the (10-1) Pd9Ca2Ge3 surface (C2/c) was studied in r2SCAN meta-GGA, where its adsorption energy of whole H2S in r2SCAN equals -0.79 eV.
Within r2SCAN meta-GGA, KU3O9 (P6/mmm) (remark: the magnetic order is undecided) is found to have a largest atomic moment of 0.30 μB, a magnetisation of 0.05 T, a size of the spin polarisation at Fermi level of 100 % and a lead of parallel spins over the best other order of 1 meV per magnetic atom.
Within r2SCAN+rVV10, the (100) BiCdSb surface (P1) is found to have a surface energy of 0.46 J/m².
TiMg2Sc2 (I4/mmm) was studied in r2SCAN meta-GGA, where its volume equals 22.3 Å³ per atom.
Zr5TaC6 (C2/m) was studied in r2SCAN+rVV10, where its elongation of the equilibrium shape equals 1, its flatness of the equilibrium shape equals 1, its share of the equilibrium shape on its main form of face equals 67 %, its mean surface energy of the equilibrium shape equals 1.92 J/m², its formation energy of a 5 nm particle equals -0.784 eV per atom and its sphericity of the equilibrium shape equals 0.81.
Within HSE06 hybrid DFT, GeSi15 (P1) is found to have a net magnetic moment of 0.00 μB per atom.
Within r2SCAN meta-GGA, Ba2O2F2 (C2/m) is found to have a volume of 18.0 Å³ per atom.
Within r2SCAN+rVV10, the (20-1) TiZr2N2 surface (C2/m) is found to have a work function of 3.07 eV.